Relaxed structures from a DFT study of interstitial Ar at the Lomer edge dislocation in Si (Fd-3m)

They can include metastable forms and reference structures, such as a clean host or a free molecule. Learned potentials proposed many of the starting structures, and made any amorphous part.

The defect in the dipole's cell (ArSi560, charge -2), relaxed in r2SCAN:
561
Lattice="19.118 -19.3038 -1.9265 19.1181 19.3038 1.9234 0 0 15.3992" pbc="T T T"
Si 19.204 -17.242 0
Si 21.221 -15.864 -0.002
Si 17.4 -15.826 0.002
Si 15.898 -11.67 0
Si 19.634 -11.735 -0.002
Si 23.475 -11.736 -0.003
Si 12.127 -11.546 0.001
Si 25.454 -10.375 -0.003
Si 10.191 -10.286 0.001
Si 14.052 -10.285 0
Si 17.789 -10.311 -0.001
Si 21.56 -10.346 -0.004
Si 8.277 -6.468 0.001
Si 12.122 -6.465 0
Si 15.835 -6.301 -0.001
Si 19.538 -6.192 -0.003
Si 23.396 -6.169 -0.004
Si 27.339 -6.054 -0.003
Si 31.276 -6.052 -0.001
Si 10.199 -5.234 0.001
Si 6.493 -5.02 0.001
Si 13.906 -5.015 0
Si 17.59 -4.811 -0.003
Si 21.402 -4.806 -0.003
Si 25.285 -4.745 -0.004
Si 33.337 -4.738 -0.001
Si 29.31 -4.622 -0.002
Ar 29.304 -1.3 -0.008
Si 9.012 -1.241 0
Si 11.393 -1.238 0.002
Si 5.419 -0.762 0.001
Si 14.982 -0.759 -0.001
Si 1.552 -0.704 0.001
Si 18.833 -0.702 -0.001
Si 22.686 -0.662 -0.003
Si 35.924 -0.657 -0.002
Si 26.57 -0.477 -0.002
Si 32.031 -0.477 -0.002
Si 18.853 -18.587 1.924
Si 17.586 -14.473 1.927
Si 21.4 -14.494 1.923
Si 19.539 -13.1 1.924
Si 23.403 -13.137 1.922
Si 15.834 -12.977 1.93
Si 10.196 -9.005 1.926
Si 14.055 -9.001 1.925
Si 17.79 -8.976 1.924
Si 21.559 -8.955 1.921
Si 25.448 -8.944 1.923
Si 29.31 -8.935 1.924
Si 8.262 -7.742 1.926
Si 12.129 -7.74 1.926
Si 15.9 -7.614 1.925
Si 19.637 -7.558 1.922
Si 23.476 -7.569 1.921
Si 27.372 -7.495 1.925
Si 10.202 -3.987 1.925
Si 6.59 -3.718 1.926
Si 13.816 -3.711 1.925
Si 17.397 -3.454 1.922
Si 21.205 -3.437 1.921
Si 25.116 -3.356 1.926
Si 33.498 -3.346 1.931
Si 8.512 -2.474 1.925
Si 11.89 -2.472 1.926
Si 4.992 -2.095 1.926
Si 15.415 -2.089 1.924
Si 19.2 -2.041 1.924
Si 23.034 -2.014 1.922
Si 35.588 -2.013 1.923
Si 26.979 -1.899 1.949
Si 7.949 1.897 1.925
Si 12.454 1.899 1.927
Si 3.945 2.025 1.925
Si 16.443 2.027 1.927
Si 20.29 2.055 1.926
Si 24.07 2.115 1.935
Si 34.534 2.124 1.932
Si 27.598 2.527 1.949
Si 10.203 3.112 1.926
Si 6.052 3.343 1.924
Si 14.346 3.349 1.929
Si 18.282 3.444 1.929
Si 22.09 3.475 1.932
Si 25.665 3.745 1.935
Si 32.939 3.752 1.934
Si 29.304 4.024 1.937
Si 8.261 7.482 1.924
Si 12.129 7.483 1.927
Si 16.031 7.571 1.928
Si 19.867 7.569 1.928
Si 23.602 7.63 1.927
Si 27.374 7.755 1.926
Si 10.197 8.923 1.925
Si 14.056 8.932 1.927
Si 17.945 8.962 1.928
Si 21.713 8.99 1.926
Si 25.449 9.016 1.926
Si 23.682 12.998 1.925
Si 16.108 13.138 1.927
Si 19.975 13.113 1.927
Si 18.112 14.501 1.926
Si 21.928 14.491 1.926
Si 29.302 -3.225 2.011
Si 31.625 -1.902 1.95
Si 31.01 2.529 1.95
Si 19.2 -17.244 3.849
Si 21.218 -15.866 3.847
Si 17.392 -15.833 3.85
Si 19.635 -11.734 3.849
Si 23.475 -11.737 3.847
Si 25.454 -10.376 3.848
Si 21.56 -10.345 3.847
Si 12.123 -6.463 3.85
Si 15.836 -6.299 3.849
Si 19.54 -6.191 3.846
Si 23.395 -6.172 3.849
Si 17.592 -4.81 3.847
Si 21.404 -4.805 3.847
Si 14.985 -0.759 3.85
Si 18.841 -0.703 3.85
Si 22.702 -0.664 3.849
Si 35.907 -0.659 3.85
Si 3.608 0.671 3.85
Si 28.107 1.243 3.842
Si 30.496 1.246 3.843
Si 6.177 4.741 3.849
Si 8.239 6.036 3.85
Si 20.317 17.255 3.849
Si 15.9 -11.668 3.854
Si 12.127 -11.544 3.855
Si 10.191 -10.284 3.852
Si 14.053 -10.283 3.852
Si 17.791 -10.31 3.851
Si 8.277 -6.466 3.851
Si 27.33 -6.064 3.859
Si 31.285 -6.062 3.862
Si 10.199 -5.232 3.85
Si 6.492 -5.019 3.851
Si 13.907 -5.013 3.85
Si 25.284 -4.75 3.851
Si 33.338 -4.744 3.854
Si 29.31 -4.648 3.906
Si 9.011 -1.241 3.85
Si 11.393 -1.238 3.852
Si 5.416 -0.762 3.851
Si 1.544 -0.705 3.851
Si 26.626 -0.535 3.858
Si 31.975 -0.533 3.858
Si 7.553 0.547 3.85
Si 12.854 0.551 3.852
Si 16.79 0.676 3.853
Si 20.653 0.713 3.851
Si 24.505 0.775 3.856
Si 34.104 0.781 3.852
Si 10.198 4.572 3.851
Si 14.214 4.743 3.853
Si 18.098 4.81 3.854
Si 21.906 4.827 3.857
Si 25.588 5.04 3.86
Si 33.024 5.045 3.859
Si 29.306 5.263 3.861
Si 12.159 6.038 3.853
Si 16.105 6.17 3.854
Si 19.959 6.204 3.855
Si 23.659 6.322 3.856
Si 27.377 6.485 3.855
Si 31.233 6.488 3.853
Si 21.718 10.325 3.852
Si 25.454 10.3 3.851
Si 14.056 10.361 3.854
Si 17.948 10.351 3.853
Si 16.032 11.736 3.853
Si 19.873 11.746 3.852
Si 23.609 11.686 3.851
Si 12.134 11.808 3.853
Si 22.124 15.848 3.85
Si 18.304 15.872 3.851
Si 18.848 -18.589 5.773
Si 17.582 -14.477 5.772
Si 21.398 -14.496 5.772
Si 19.536 -13.102 5.772
Si 23.4 -13.14 5.771
Si 15.824 -12.988 5.774
Si 10.196 -9.001 5.775
Si 14.057 -8.996 5.775
Si 17.793 -8.972 5.773
Si 21.559 -8.956 5.772
Si 25.446 -8.948 5.776
Si 29.31 -8.936 5.775
Si 8.261 -7.74 5.776
Si 12.13 -7.737 5.775
Si 15.902 -7.611 5.774
Si 19.639 -7.555 5.772
Si 23.475 -7.571 5.773
Si 27.369 -7.5 5.781
Si 10.202 -3.986 5.776
Si 6.588 -3.717 5.776
Si 13.818 -3.71 5.776
Si 17.403 -3.454 5.772
Si 21.219 -3.437 5.771
Si 25.155 -3.349 5.771
Si 33.459 -3.339 5.775
Si 29.302 -3.12 5.777
Si 8.511 -2.474 5.775
Si 11.892 -2.471 5.777
Si 4.989 -2.096 5.776
Si 15.418 -2.089 5.774
Si 19.209 -2.042 5.774
Si 23.056 -2.016 5.772
Si 35.566 -2.015 5.773
Si 27.044 -1.893 5.773
Si 31.562 -1.894 5.774
Si 7.948 1.897 5.775
Si 12.454 1.898 5.776
Si 3.943 2.024 5.775
Si 16.446 2.026 5.777
Si 20.294 2.053 5.776
Si 24.081 2.103 5.78
Si 34.523 2.112 5.776
Si 27.614 2.479 5.77
Si 30.993 2.481 5.771
Si 10.203 3.111 5.776
Si 6.051 3.342 5.774
Si 14.347 3.348 5.778
Si 18.286 3.441 5.778
Si 22.097 3.468 5.779
Si 25.686 3.72 5.774
Si 32.917 3.728 5.773
Si 29.303 3.996 5.772
Si 8.261 7.481 5.775
Si 12.129 7.483 5.777
Si 16.031 7.57 5.779
Si 19.866 7.57 5.779
Si 23.601 7.632 5.781
Si 27.374 7.758 5.779
Si 10.197 8.923 5.776
Si 14.057 8.931 5.779
Si 17.945 8.962 5.778
Si 21.712 8.992 5.778
Si 25.448 9.018 5.778
Si 23.681 13 5.775
Si 16.11 13.135 5.78
Si 19.973 13.114 5.776
Si 18.109 14.502 5.776
Si 21.927 14.492 5.775
Si 19.2 -17.244 7.697
Si 21.218 -15.866 7.697
Si 17.392 -15.833 7.695
Si 15.899 -11.668 7.694
Si 19.634 -11.735 7.696
Si 23.472 -11.741 7.696
Si 12.127 -11.544 7.695
Si 25.45 -10.383 7.696
Si 10.191 -10.284 7.698
Si 14.053 -10.283 7.696
Si 17.79 -10.311 7.695
Si 21.558 -10.348 7.695
Si 8.277 -6.465 7.701
Si 12.122 -6.462 7.7
Si 15.836 -6.299 7.699
Si 19.541 -6.19 7.697
Si 23.398 -6.168 7.695
Si 27.344 -6.041 7.696
Si 31.271 -6.039 7.698
Si 10.199 -5.232 7.701
Si 6.492 -5.018 7.701
Si 13.907 -5.013 7.7
Si 17.593 -4.81 7.697
Si 21.406 -4.805 7.697
Si 25.29 -4.744 7.696
Si 33.331 -4.738 7.699
Si 29.309 -4.578 7.697
Si 9.011 -1.241 7.7
Si 11.394 -1.237 7.702
Si 5.414 -0.762 7.701
Si 14.987 -0.759 7.699
Si 1.54 -0.705 7.701
Si 18.845 -0.703 7.699
Si 22.71 -0.667 7.697
Si 35.9 -0.661 7.698
Si 26.65 -0.544 7.697
Si 31.951 -0.542 7.698
Si 7.551 0.546 7.7
Si 12.855 0.55 7.701
Si 3.606 0.67 7.699
Si 16.793 0.675 7.702
Si 20.658 0.712 7.7
Si 24.518 0.766 7.701
Si 34.091 0.772 7.697
Si 28.109 1.247 7.698
Si 30.494 1.25 7.699
Si 10.198 4.571 7.7
Si 6.177 4.739 7.698
Si 14.215 4.741 7.703
Si 18.101 4.808 7.702
Si 21.909 4.824 7.702
Si 25.599 5.024 7.699
Si 33.012 5.029 7.698
Si 29.306 5.241 7.698
Si 8.239 6.034 7.699
Si 12.159 6.035 7.702
Si 16.107 6.167 7.703
Si 19.962 6.202 7.702
Si 23.669 6.311 7.7
Si 27.382 6.474 7.699
Si 31.227 6.478 7.698
Si 21.716 10.329 7.701
Si 25.452 10.304 7.7
Si 14.058 10.358 7.707
Si 17.948 10.35 7.704
Si 16.032 11.733 7.704
Si 19.871 11.748 7.702
Si 23.607 11.689 7.7
Si 12.137 11.803 7.71
Si 22.118 15.848 7.7
Si 18.289 15.873 7.701
Si 20.308 17.255 7.699
Si 18.853 -18.587 9.622
Si 17.585 -14.474 9.618
Si 21.399 -14.495 9.622
Si 19.538 -13.101 9.62
Si 23.401 -13.14 9.621
Si 15.833 -12.978 9.618
Si 10.196 -9.005 9.624
Si 14.055 -9.001 9.623
Si 17.79 -8.976 9.622
Si 21.557 -8.957 9.619
Si 25.445 -8.949 9.615
Si 29.31 -8.936 9.621
Si 8.261 -7.742 9.625
Si 12.129 -7.74 9.624
Si 15.9 -7.614 9.623
Si 19.637 -7.558 9.621
Si 23.474 -7.572 9.618
Si 27.368 -7.501 9.612
Si 10.202 -3.986 9.626
Si 6.588 -3.717 9.626
Si 13.818 -3.711 9.625
Si 17.404 -3.454 9.622
Si 21.219 -3.436 9.621
Si 25.154 -3.348 9.62
Si 33.459 -3.339 9.623
Si 29.302 -3.121 9.617
Si 8.511 -2.474 9.625
Si 11.891 -2.472 9.626
Si 4.989 -2.096 9.626
Si 15.419 -2.089 9.624
Si 19.209 -2.042 9.624
Si 23.056 -2.016 9.622
Si 35.566 -2.015 9.623
Si 27.044 -1.893 9.622
Si 31.561 -1.894 9.622
Si 7.948 1.896 9.624
Si 12.455 1.898 9.626
Si 3.943 2.024 9.624
Si 16.446 2.025 9.626
Si 20.294 2.052 9.624
Si 24.08 2.103 9.62
Si 34.523 2.111 9.618
Si 27.613 2.479 9.627
Si 30.992 2.48 9.628
Si 10.204 3.111 9.625
Si 6.051 3.342 9.623
Si 14.348 3.348 9.628
Si 18.286 3.441 9.628
Si 22.097 3.469 9.625
Si 25.686 3.72 9.624
Si 32.916 3.727 9.623
Si 29.303 3.996 9.624
Si 8.26 7.479 9.624
Si 12.129 7.48 9.626
Si 16.034 7.566 9.627
Si 19.867 7.569 9.626
Si 23.602 7.632 9.62
Si 27.374 7.757 9.619
Si 10.197 8.92 9.625
Si 14.06 8.924 9.626
Si 17.946 8.96 9.627
Si 21.712 8.991 9.623
Si 25.448 9.017 9.622
Si 23.68 13.001 9.625
Si 16.106 13.14 9.627
Si 19.972 13.115 9.627
Si 18.107 14.502 9.626
Si 21.925 14.492 9.625
Si 19.204 -17.242 11.547
Si 21.221 -15.864 11.547
Si 17.4 -15.827 11.543
Si 15.898 -11.67 11.547
Si 19.634 -11.735 11.546
Si 23.474 -11.737 11.545
Si 12.127 -11.546 11.548
Si 25.453 -10.376 11.545
Si 10.191 -10.286 11.549
Si 14.052 -10.285 11.548
Si 17.789 -10.312 11.547
Si 21.559 -10.346 11.545
Si 12.122 -6.464 11.549
Si 15.835 -6.301 11.548
Si 19.539 -6.192 11.545
Si 23.394 -6.173 11.541
Si 27.329 -6.065 11.532
Si 31.285 -6.063 11.535
Si 13.906 -5.014 11.55
Si 17.591 -4.811 11.547
Si 21.403 -4.806 11.546
Si 25.283 -4.75 11.541
Si 33.339 -4.744 11.544
Si 29.309 -4.649 11.487
Si 9.011 -1.241 11.55
Si 14.985 -0.759 11.549
Si 18.841 -0.702 11.548
Si 22.702 -0.664 11.545
Si 35.908 -0.658 11.546
Si 26.625 -0.535 11.537
Si 31.975 -0.534 11.539
Si 7.553 0.547 11.55
Si 3.609 0.671 11.549
Si 20.653 0.713 11.55
Si 24.504 0.775 11.544
Si 34.104 0.781 11.542
Si 6.177 4.739 11.548
Si 21.906 4.827 11.547
Si 25.588 5.039 11.539
Si 33.023 5.045 11.537
Si 29.306 5.263 11.536
Si 8.239 6.034 11.549
Si 23.66 6.321 11.544
Si 27.377 6.484 11.544
Si 31.233 6.487 11.542
Si 21.718 10.325 11.549
Si 25.454 10.3 11.548
Si 14.059 10.357 11.546
Si 16.033 11.733 11.549
Si 23.609 11.686 11.549
Si 12.137 11.803 11.541
Si 20.308 17.255 11.549
Si 8.277 -6.467 11.55
Si 10.199 -5.233 11.55
Si 6.493 -5.02 11.55
Si 11.393 -1.238 11.551
Si 5.416 -0.762 11.55
Si 1.544 -0.704 11.55
Si 12.854 0.55 11.551
Si 16.79 0.676 11.552
Si 28.106 1.242 11.555
Si 30.496 1.245 11.556
Si 10.198 4.571 11.55
Si 14.214 4.741 11.553
Si 18.099 4.808 11.552
Si 12.159 6.036 11.552
Si 16.106 6.167 11.553
Si 19.959 6.203 11.551
Si 17.95 10.349 11.551
Si 19.873 11.745 11.55
Si 22.118 15.848 11.55
Si 18.289 15.873 11.551
Si 29.303 -3.227 13.382
Si 26.976 -1.901 13.445
Si 31.627 -1.904 13.446
Si 27.598 2.526 13.448
Si 31.009 2.527 13.449
Si 18.863 -18.586 13.473
Si 17.584 -14.475 13.472
Si 21.4 -14.494 13.472
Si 19.537 -13.101 13.472
Si 23.402 -13.137 13.471
Si 15.83 -12.981 13.473
Si 10.196 -9.005 13.475
Si 14.055 -9.001 13.474
Si 17.791 -8.976 13.472
Si 21.559 -8.956 13.47
Si 25.448 -8.944 13.469
Si 29.31 -8.935 13.472
Si 8.262 -7.743 13.475
Si 12.129 -7.74 13.474
Si 15.9 -7.614 13.473
Si 19.637 -7.558 13.471
Si 23.475 -7.569 13.47
Si 27.372 -7.495 13.469
Si 10.202 -3.987 13.475
Si 6.59 -3.718 13.475
Si 13.816 -3.712 13.475
Si 17.397 -3.455 13.471
Si 21.203 -3.437 13.471
Si 25.113 -3.357 13.464
Si 33.5 -3.347 13.467
Si 8.512 -2.475 13.475
Si 11.891 -2.472 13.476
Si 4.993 -2.096 13.476
Si 15.414 -2.089 13.474
Si 19.199 -2.041 13.474
Si 23.033 -2.014 13.472
Si 35.59 -2.013 13.472
Si 7.949 1.897 13.474
Si 12.454 1.899 13.476
Si 3.945 2.025 13.474
Si 16.443 2.026 13.476
Si 20.29 2.055 13.474
Si 24.07 2.115 13.465
Si 34.533 2.124 13.462
Si 10.203 3.112 13.475
Si 6.052 3.342 13.473
Si 14.346 3.349 13.478
Si 18.283 3.443 13.478
Si 22.09 3.475 13.472
Si 25.665 3.744 13.464
Si 32.937 3.751 13.462
Si 29.303 4.023 13.46
Si 8.26 7.481 13.473
Si 12.129 7.482 13.475
Si 16.031 7.57 13.476
Si 19.867 7.569 13.477
Si 23.603 7.63 13.473
Si 27.374 7.755 13.472
Si 10.197 8.923 13.474
Si 14.057 8.931 13.475
Si 17.946 8.961 13.477
Si 21.713 8.99 13.475
Si 25.449 9.016 13.474
Si 23.681 12.999 13.474
Si 16.11 13.135 13.473
Si 19.974 13.113 13.475
Si 18.11 14.501 13.475
Si 21.928 14.491 13.475
Si 7.554 0.547 15.4
Si 12.852 0.551 15.401
Si 3.613 0.672 15.399
Si 16.786 0.677 15.402
Si 20.642 0.714 15.4
Si 24.469 0.799 15.4
Si 34.14 0.804 15.397
Si 28.065 1.357 15.399
Si 30.54 1.358 15.4
Si 10.198 4.573 15.4
Si 6.177 4.741 15.398
Si 14.214 4.743 15.402
Si 18.099 4.81 15.402
Si 21.908 4.826 15.401
Si 25.592 5.035 15.399
Si 33.019 5.04 15.397
Si 29.306 5.253 15.398
Si 8.239 6.036 15.399
Si 12.159 6.038 15.402
Si 16.105 6.17 15.403
Si 19.96 6.203 15.402
Si 23.663 6.319 15.4
Si 27.38 6.48 15.399
Si 31.23 6.484 15.397
Si 21.718 10.326 15.4
Si 25.454 10.3 15.399
Si 14.056 10.361 15.399
Si 17.948 10.351 15.402
Si 16.032 11.735 15.401
Si 19.873 11.746 15.401
Si 23.609 11.686 15.399
Si 12.133 11.808 15.398
Si 22.125 15.847 15.4
Si 18.305 15.871 15.4
Si 20.318 17.255 15.399
